r2SCAN+U run on Cu₇V₆O₁₉ in P-1, triclinic finished: spin-spiral stabilization energy relative to the most stable collinear configuration = 0.0 meV per magnetic atom, spin-spiral turn angle between the closest neighbors that turn, measured from collinear alignment = 0.00 °, spin-spiral twist rate q = 0 ° per nm
r2SCAN+U run on Ti₂V₂O₇ in C2/m, monoclinic finished: spin-spiral stabilization energy relative to the most stable collinear configuration = 0.0 meV per magnetic atom, fraction of the spin-twist energy cost canceled by competing exchange interactions = 0.00 %, spin-spiral turn angle between the closest neighbors that turn, measured from collinear alignment = 0.00 °, spin-spiral twist rate q = 0 ° per nm
r2SCAN+U run on Sr₃Fe₂O₅ in Immm, orthorhombic finished: spin-spiral stabilization energy relative to the most stable collinear configuration = 0.0 meV per magnetic atom, spin-spiral turn angle between the closest neighbors that turn, measured from collinear alignment = 0.00 °, spin-spiral twist rate q = 0 ° per nm